C14H9BrN2 [P21] / r²SCAN+rVV10 / E_f: 0.05 eV/atom
Ba4MnTaO8 [Cmmm] / r²SCAN+U / E_f: -3.06 eV/atom
V2MnIr3 [Cmmm] / r2SCAN / E_f: -0.55 eV/atom
Pb2ZnO2Br2 [C2/m] / r²SCAN+rVV10 / E_f: -1.32 eV/atom
La5Si3O [I4/mcm] / r2SCAN / E_f: -1.26 eV/atom
K2TlSeS [P21/m] / r²SCAN+rVV10 / E_f: -0.96 eV/atom
La3CoWO6S3 [P63/m] / r2SCAN / E_f: -2.69 eV/atom
Mg5Ag6Zn [Immm] / r2SCAN / E_f: -0.18 eV/atom
TmFe2O4 [C2/m] / r²SCAN+U / E_f: -2.45 eV/atom
Rh(SH)S [R3m] / r²SCAN+rVV10 / E_f: -0.41 eV/atom
Rb4K2BiSb [P-6m2] / r²SCAN+rVV10 / E_f: -0.52 eV/atom
KLiPtBr6 [P312] / r²SCAN+rVV10 / E_f: -1.00 eV/atom
PaCuGeO [P4/nmm] / r2SCAN / E_f: -1.69 eV/atom
Ti3NbSe8 [R-3m] / r²SCAN+rVV10 / E_f: -1.21 eV/atom
Li2BaHfS4 [I-42m] / r2SCAN / E_f: -1.85 eV/atom
Li4DyHo3S8 [R-3m] / r2SCAN / E_f: -2.13 eV/atom